Calculated properties

We ran DFT-PBEsol on Th4Si3Te2 (P-3m1) and found that its mass density is 8.89 g cm⁻³ and its N(EF) is 0.52 per eV per atom.
When MoWB₂ (I4₁md) is calculated with DFT (r2SCAN), the mass density is 12.14 g cm⁻³, the E_hull (compound itself excluded from the hull) is -2 meV per atom, the cohesive energy is 6.95 eV atom⁻¹ and the N(EF) is 0.30 per eV per atom.